DFT results

## Sr2Si5N8 in Pmn21, on the r2SCAN structure
r2SCANh results
theoretical least direct gap: 4.46 eV
lab value: optical gap 4.4 eV (approximate, reflection spectrum)

## Be₃Al₂Si₆O₁₈ beryl
PBE+D3 results
formation energy: -2.84 eV per atom
lab value: formation enthalpy -9007 kJ/mol (beryl, 298 K)